Simulation summary

transition-state theory on ωB97M-V//r2SCAN+rVV10 gives dichlorodimethylsilane adsorbed on amorphous Si3N4 with 4.3×10¹⁴ cm⁻² NH2 and 4.3×10¹⁴ cm⁻² NH (at a gas pressure of 10 Pa, in a 1.16 nm² simulation cell) (remark: not checked against measurements; one patch of a glass that a learned potential made; the slab has a lower form) a log10 θeq of the intact molecule at 250 °C, neglecting reactions of -7.6.
transition-state theory on optB88-vdW//r2SCAN+rVV10 predicts that tetrakis(dimethylamido)hafnium adsorbed on a full inhibitor layer of trimethoxy(propyl)silane (bound by Si(nPr)(OMe)3 + H* → SiC5H13O2* + CH4O; 1.8 per nm²) on O-terminated TiN(111) with 1 ML O on the sites of the next N layer and H on 1/3 of the O atoms (at a gas pressure of 10 Pa, in a 1.62 nm² simulation cell) (remark: not checked against measurements; with estimated vibrations) has a log10 θeq of the intact molecule at 250 °C, neglecting reactions of -4.3.
transition-state theory on rev-vdW-DF2//r2SCAN+rVV10 gives bis(cyclopentadienyl)dihydridomolybdenum adsorbed on a full inhibitor layer of bis(dimethylamino)dimethylsilane (bound by SiMe2(NMe2)2 → SiC6H17N2* + ½ H2; 2.0 per nm²) on bare Mo(110) slab (at a gas pressure of 10 Pa, in a 1.54 nm² simulation cell) (remark: not checked against measurements; with estimated vibrations) a log10 θeq of the intact molecule at 250 °C, neglecting reactions of -7.9.
transition-state theory on rev-vdW-DF2//r2SCAN+rVV10 predicts that bis(ethylcyclopentadienyl)ruthenium adsorbed on a full inhibitor layer of tris(dimethylamino)(methyl)silane (bound by SiMe(NMe2)3 + H* → SiC5H15N2* + C2H7N; 1.4 per nm²), less one molecule per cell, on amorphous SiO2 surface bearing 4.1 OH groups per nm² (at a gas pressure of 10 Pa, in a 1.45 nm² simulation cell) (remark: not checked against measurements; one patch of a glass that a learned potential made; the slab has a lower form; with estimated vibrations) has a log10 θeq of the intact molecule at 250 °C, neglecting reactions of -4.9.
transition-state theory on rev-vdW-DF2//r2SCAN+rVV10 gives bis(ethylcyclopentadienyl)ruthenium adsorbed on a full inhibitor layer of butylphosphonic acid (bound by BuPO3H2 + OH* → PC4H10O3* + H2O; 1.4 per nm²) on amorphous WO3 with 4.1 OH per nm² (a model of tungsten's native oxide) (1.46 nm² cell, gas at 10 Pa) (remark: not checked against measurements; its electronic state is in doubt; one patch of a glass that a learned potential made; with estimated vibrations) a log10 θeq of the intact molecule at 250 °C, neglecting reactions of -5.8.
transition-state theory on optB88-vdW//r2SCAN+rVV10 gives TiBr4 adsorbed on bare Cu(111) (0.88 nm² cell, gas at 10 Pa) (remark: not checked against measurements) a log10 θeq of the intact molecule at 250 °C, neglecting reactions of -1.1.
transition-state theory on r2SCAN+rVV10 gives (cyclopentadienyl)trimethoxohafnium adsorbed on a full inhibitor layer of (dimethylamino)trimethylsilane (bound by SiMe3(NMe2) → SiC5H14N* + ½ H2; 2.0 per nm²) on bare W(110) slab (at a gas pressure of 10 Pa, in a 1.48 nm² simulation cell) (remark: not checked against measurements; with estimated vibrations) a log10 θeq of the intact molecule at 250 °C, neglecting reactions of -8.6.
transition-state theory on HSE06-D3(BJ)//r2SCAN+rVV10 gives dicarbonyl(methylcyclopentadienyl)(nitrosyl)molybdenum adsorbed on amorphous Al2O3 surface bearing 7.2 OH groups per nm² (at a gas pressure of 10 Pa, in a 1.11 nm² simulation cell) (remark: not checked against measurements; one patch of a glass that a learned potential made; the slab has a lower form) a log10 θeq of the intact molecule at 250 °C, neglecting reactions of -3.9.
transition-state theory on r2SCAN+rVV10 predicts that (cyclopentadienyl)tris(dimethylamido)hafnium adsorbed on a full inhibitor layer of (dimethylamino)trimethylsilane (bound by SiMe3(NMe2) + H* → SiC3H9* + C2H7N; 2.5 per nm²) on amorphous HfO2 surface bearing 6.7 OH groups per nm² (at a gas pressure of 10 Pa, in a 1.19 nm² simulation cell) (remark: not checked against measurements; one patch of a glass that a learned potential made; with estimated vibrations) has a log10 θeq of the intact molecule at 250 °C, neglecting reactions of -7.8.
transition-state theory on optB88-vdW//r2SCAN+rVV10 predicts that PCl3 adsorbed on Si(100)-(2×1), with one H on each dimer atom (1.18 nm² cell, gas at 10 Pa) (remark: not checked against measurements) has a log10 θeq of the intact molecule at 250 °C, neglecting reactions of -8.5.
transition-state theory on rev-vdW-DF2//r2SCAN+rVV10 predicts that tetrakis(dimethylamido)hafnium adsorbed on a full inhibitor layer of C6H6 (bound by C6H6 → C6H6*; 2.5 per nm²) on bare Ru(0001) slab (at a gas pressure of 10 Pa, in a 1.57 nm² simulation cell) (remark: not checked against measurements; with estimated vibrations) has a log10 θeq of the intact molecule at 250 °C, neglecting reactions of -9.4.
transition-state theory on ωB97M-V//r2SCAN+rVV10 gives trimethoxy(propyl)silane adsorbed on amorphous TiO2 with 4.1 OH per nm² (1.46 nm² cell, gas at 10 Pa) (remark: not checked against measurements; one patch of a glass that a learned potential made) a log10 θeq of the intact molecule at 250 °C, neglecting reactions of -3.5.
transition-state theory on HSE06-D3(BJ)//r2SCAN+rVV10 gives MoCl5 adsorbed on 4H-SiC(0001), with one OH on each top Si atom (0.98 nm² cell, gas at 10 Pa) (remark: not checked against measurements; on the hexagonally stacked one of this polytype's two terraces) a log10 θeq of the intact molecule at 250 °C, neglecting reactions of -7.9.